LAK gives CaSrZn$_2$Sn$_2$ (P-3m1, trigonal) (same cell size and shape as BaSrZn$_2$Sn$_2$) a DOS within ~0.2 eV of E$_F$ of 0.238 states/eV per atom.

rSCAN gives HfAg (P4/nmm, tetragonal) (strained +2.25% in shear between [100] and [001]) a DOS within ~0.2 eV of E$_F$ of 0.520 states/eV per atom, an average electron speed at the Fermi level of 4.793 10⁵ m/s, a strain energy of 2.337 meV per atom and a shearing stress (τ) of 1.715 GPa.

r2SCAN meta-GGA gives rock-salt TaC (Fm-3m, cubic) a DOS within ~0.2 eV of E$_F$ of 0.296 states/eV per atom and an average electron speed at the Fermi level of 10.17 10⁵ m/s.

WC gives In$_2$Al$_3$NSb$_4$ (R3m, rhombohedral) (same cell size and shape as In$_2$Ga$_3$NSb$_4$) a DOS within ~0.2 eV of E$_F$ of 0.161 states/eV per atom.